Calculated properties

Formula  Case  Theory  Remark  net growth per cycle (GPC) of Si at 400 °C [atoms/nm²]  net growth per cycle (GPC) of Zr at 400 °C [atoms/nm²]
thermal ALD of ZrSi2 on Si-terminated ZrSi2(021) (setting with c < a < b) by sequential exposure to Zr(N(CH3)2)4 and then SiH2Cl2  doses: 10 Pa for 2 s then 100 Pa for 10 s, with 5 s purges  a mean-field microkinetic model on r²SCAN+rVV10//rev-vdW-DF2 (worse than guessing on published processes)  this model missed its lab check; growth from the precursor alone may be false; the model has no sink for the precursor's carbon, so any that stays limits growth; some by-products' volatility is assumed; saturation is unsure, as dense layers rebuild the surface; self-limited growth, off the film's composition, with solid ZrC favoured; the precursor alone deposits more if its residues can form a compound; not yet steady; growth that counts as self-limited may still rise with the dose  0.011  0.54